First-principles data

| Crystal | Case | Method | Remark | Result |
|---|---|---|---|---|
| gas-phase reaction AlCl2(NiPr2) → AlCl2 + NiPr2 | - | ωB97M(2)//PBE0-D3(BJ) | not checked against measurements | enthalpy of bond dissociation at 298 K 386.8 kJ mol⁻¹ |
| gas-phase reaction MnEt(CO)5 → Mn(CO)5 + Et | - | PBE0-D3(BJ) | - | enthalpy of bond dissociation at 298 K 160.7 kJ mol⁻¹; reaction entropy at 298 K and 1 bar 190 J/(mol K) |
| gas-phase reaction NbCl5(NH2Me) → NbCl5 + MeNH2 | - | CCSD(T)//PBE0-D3(BJ) | not checked against measurements | enthalpy of bond dissociation at 298 K 123.6 kJ mol⁻¹ |
| gas-phase reaction In(CF3)Cl2 → InCl2 + CF3 | - | r2SCAN-D4//PBE0-D3(BJ) | not checked against measurements | enthalpy of bond dissociation at 298 K 203.9 kJ mol⁻¹ |
| gas-phase reaction SeH(OiPr) → SeH + OiPr | - | PBE0-D3(BJ) | not checked against measurements | enthalpy of bond dissociation at 298 K 209.3 kJ mol⁻¹; reaction entropy at 298 K and 1 bar 151 J/(mol K) |
| the gas-phase reaction Fe(tfac)2 → Fe(tfac) + tfac | tfac: trifluoroacetylacetonato | r2SCAN-D4//PBE0-D3(BJ) | not checked against measurements; a ground state's spin is unsure | enthalpy of bond dissociation at 298 K 507.6 kJ mol⁻¹ |
| gas-phase reaction Nb(NtBu)I3 → Nb(NtBu)I2 + I | - | ωB97M(2)//PBE0-D3(BJ) | not checked against measurements | enthalpy of bond dissociation at 298 K 314.6 kJ mol⁻¹ |
| gas-phase reaction AlEt3(C2H4) → AlEt3 + C2H4 | - | PBE0-D3(BJ) | this method missed its lab check; a ligand is only loosely held | enthalpy of bond dissociation at 298 K 38.3 kJ mol⁻¹; reaction entropy at 298 K and 1 bar 147 J/(mol K) |
| the gas-phase reaction InHMe2 → InMe2 + H | - | ωB97M-V//PBE0-D3(BJ) | not checked against measurements | enthalpy of bond dissociation at 298 K 301.2 kJ mol⁻¹; Gibbs energy change on reaction at 298 K and 1 bar 266 kJ mol⁻¹; Gibbs energy change on reaction at 500 K and 1 bar 242 kJ mol⁻¹; Gibbs energy change on reaction at 700 K and 1 bar 218 kJ mol⁻¹ |
| the gas-phase reaction BH3 → BH2 + H | - | CCSD(T)//PBE0-D3(BJ) | not checked against measurements | enthalpy of bond dissociation at 298 K 438.9 kJ mol⁻¹ |
| gas-phase reaction HfMe(OMe)3 → HfMe(OMe)2 + OMe | - | r2SCAN-D4//PBE0-D3(BJ) | not checked against measurements | enthalpy of bond dissociation at 298 K 486.8 kJ mol⁻¹ |
| gas-phase reaction YCp2(SiH3) → YCp2 + SiH3 | - | CCSD(T)//PBE0-D3(BJ) | not checked against measurements; the program warned about an electronic state | enthalpy of bond dissociation at 298 K 276.9 kJ mol⁻¹ |
| gas-phase reaction YCp2(NMe2) → YCp2 + NMe2 | - | CCSD(T)//PBE0-D3(BJ) | not checked against measurements; the program warned about an electronic state | enthalpy of bond dissociation at 298 K 362.8 kJ mol⁻¹ |
| gas-phase reaction Nb(vinyl)Cl4 → NbCl4 + vinyl | - | ωB97M-V//PBE0-D3(BJ) | not checked against measurements | enthalpy of bond dissociation at 298 K 185.8 kJ mol⁻¹; Gibbs energy change on reaction at 298 K and 1 bar 134 kJ mol⁻¹; Gibbs energy change on reaction at 500 K and 1 bar 100 kJ mol⁻¹; Gibbs energy change on reaction at 700 K and 1 bar 66 kJ mol⁻¹ |
| gas-phase reaction NbCl → Nb + Cl | - | PBE0-D3(BJ) | not checked against measurements; spin-orbit coupling is treated only roughly | enthalpy of bond dissociation at 298 K 429.8 kJ mol⁻¹; reaction entropy at 298 K and 1 bar 91 J/(mol K) |
| gas-phase reaction PH2(NMe2) → PH2 + NMe2 | - | r2SCAN-D4//PBE0-D3(BJ) | not checked against measurements | enthalpy of bond dissociation at 298 K 246.1 kJ mol⁻¹ |
| the gas-phase reaction In(iPr-amd) → In + iPr-amd | iPr-amd: N,N'-diisopropylacetamidinato | ωB97M(2)//PBE0-D3(BJ) | not checked against measurements; spin-orbit coupling is treated only roughly | enthalpy of bond dissociation at 298 K 325.6 kJ mol⁻¹ |
| gas-phase reaction AlH2I → AlHI + H | - | CCSD(T)//PBE0-D3(BJ) | not checked against measurements | enthalpy of bond dissociation at 298 K 346.2 kJ mol⁻¹ |
| gas-phase reaction Ru(CO)4(NH3) → Ru(CO)3(NH3) + CO | - | r2SCAN-D4//PBE0-D3(BJ) | this method missed its lab check | enthalpy of bond dissociation at 298 K 131.3 kJ mol⁻¹ |
| gas-phase reaction Cu(acac)(NMe3) → Cu(acac) + NMe3 | acac: acetylacetonato | ωB97M(2)//PBE0-D3(BJ) | this method missed its lab check | enthalpy of bond dissociation at 298 K 136.7 kJ mol⁻¹ |
| gas-phase reaction SiH3(NEtMe) → SiH3 + NEtMe | - | ωB97M-V//PBE0-D3(BJ) in PySCF | not checked against measurements | enthalpy of bond dissociation at 298 K 374.7 kJ mol⁻¹ |
| gas-phase reaction PCl2(NEtMe) → PCl2 + NEtMe | - | ωB97M(2)//PBE0-D3(BJ) | not checked against measurements | enthalpy of bond dissociation at 298 K 311.4 kJ mol⁻¹ |
| the gas-phase reaction SbCl2(NH2) → SbCl2 + NH2 | - | ωB97M-V//PBE0-D3(BJ) | not checked against measurements | enthalpy of bond dissociation at 298 K 281.8 kJ mol⁻¹; Gibbs energy change on reaction at 298 K and 1 bar 237 kJ mol⁻¹; Gibbs energy change on reaction at 500 K and 1 bar 207 kJ mol⁻¹; Gibbs energy change on reaction at 700 K and 1 bar 177 kJ mol⁻¹ |
| gas-phase reaction CoCp(vtms)(CO) → CoCp(CO) + SiMe3(vinyl) | vtms: vinyltrimethylsilane | r2SCAN-D4//PBE0-D3(BJ) | this method missed its lab check | enthalpy of bond dissociation at 298 K 142.6 kJ mol⁻¹ |